Simulation summary

compound & symmetry & case & theory & remark & result \\
\hline
Ge₂SiC₂ & R3m & - & r²SCAN & doubtful: it includes the strain energy of another functional's geometry & enthalpy of formation 0.8 eV atom⁻¹ \\
Al₃PAs₂ & Cmc2₁ & +3% strain along [010], no Poisson relaxation & RPBE & - & effective mass of electrons 0.33 m₀ \\
EuSr & Cmmm & +4.5% shear deformation between [010] and [001] & PBE+D3(BJ)+U & - & DOS within ~0.4 eV of E_F 1.080 states/eV per atom; largest atomic spin magnetic moment 6.838 μB \\
InBSb₂ & P3m1 & - & GGA-PBEsol & - & crystal density 6.119 g/cm^3; mean nearest-neighbor separation 2.419 angstrom; unit cell dimension a 4.030 angstrom; cell length c 7.121 angstrom; average distance from the B site to its 4 nearest neighbors 2.382 angstrom \\